Computed values

Compound; Case; Theory; Remark; E_mix (reference: In₅GaSe₆ and In₅GaTe₆ sheets of the same type) [meV atom⁻¹]
GaIn₅Se₂Te₄; ultrathin sheet; SCAN; doubtful: it includes the strain energy of another functional's geometry; 3.276
GaIn₅Se₄Te₂; ultrathin sheet; GGA-PBE; doubtful: it includes the strain energy of another functional's geometry; 9.421